DFT results

When NaI·H<sub>2</sub>O (Pmma) is calculated with HSE06, the computed direct gap E<sub>g</sub>^dir is 4.86 eV, the computed SOC-corrected band gap is 4.57 eV and the computed smallest direct gap including spin–orbit coupling (SOC) is 4.59 eV.

When PtGeS<sub>3</sub> (C2/m) is calculated with HSE06, the computed direct gap E<sub>g</sub>^dir is 2.05 eV, the computed SOC-corrected band gap is 2.00 eV and the computed smallest direct gap including spin–orbit coupling (SOC) is 2.00 eV.

We ran HSE06 on SnSO4 (P21/c) and found that its computed direct gap E<sub>g</sub>^dir is 5.50 eV, its computed SOC-corrected band gap is 5.46 eV and its computed smallest direct gap including spin–orbit coupling (SOC) is 5.46 eV.

When KRhSeS (R3m) is calculated with r2SCAN, the computed direct gap E<sub>g</sub>^dir is 1.35 eV.

When RbRa<sub>2</sub>BiO<sub>5</sub> (Immm) is calculated with HSE06, the computed direct gap E<sub>g</sub>^dir is 2.68 eV, the computed SOC-corrected band gap is 2.59 eV and the computed smallest direct gap including spin–orbit coupling (SOC) is 2.66 eV.

When Cs<sub>2</sub>PaBr<sub>5</sub>F (I4mm) is calculated with r²SCAN+rVV10, the computed direct gap E<sub>g</sub>^dir is 1.25 eV and the computed SOC-corrected band gap is 1.00 eV.

When TlMnAlF6 (Imma) is calculated with HSE06, the computed direct gap E<sub>g</sub>^dir is 4.71 eV and the computed SOC-corrected band gap is 4.31 eV.

When AgAtCl2 (C2/m) is calculated with HSE06, the computed direct gap E<sub>g</sub>^dir is 1.42 eV, the computed SOC-corrected band gap is 1.32 eV and the computed smallest direct gap including spin–orbit coupling (SOC) is 1.41 eV.

We ran HSE06 on GaAlSeS (P3m1) and found that its computed direct gap E<sub>g</sub>^dir is 2.67 eV and its computed SOC-corrected band gap is 2.07 eV.

We ran HSE06 on SmHS (P-6m2) (remark: 4f levels left out) and found that its computed direct gap E<sub>g</sub>^dir is 3.06 eV.

We ran r²SCAN+rVV10 on CsLi<sub>3</sub>Sr<sub>4</sub>Cl<sub>12</sub> (Im-3) and found that its computed direct gap E<sub>g</sub>^dir is 5.97 eV.

We ran HSE06 on NaRhBr<sub>4</sub> (C2/m) and found that its computed direct gap E<sub>g</sub>^dir is 2.52 eV and its computed SOC-corrected band gap is 1.96 eV.

When LiVFeSi (F-43m) is calculated with HSE06, the computed direct gap E<sub>g</sub>^dir is 1.76 eV and the computed SOC-corrected band gap is 1.17 eV.

We ran r²SCAN+rVV10 on Cs<sub>2</sub>Rb<sub>2</sub>TeSe (P4mm) and found that its computed direct gap E<sub>g</sub>^dir is 2.11 eV and its computed SOC-corrected band gap is 1.98 eV.

When Ca<sub>2</sub>N<sub>2</sub>Se (P-1) is calculated with HSE06, the computed direct gap E<sub>g</sub>^dir is 1.80 eV.

When Ba<sub>2</sub>IClF<sub>2</sub> (P4mm) is calculated with r²SCAN+rVV10, the computed direct gap E<sub>g</sub>^dir is 4.95 eV and the computed SOC-corrected band gap is 4.64 eV.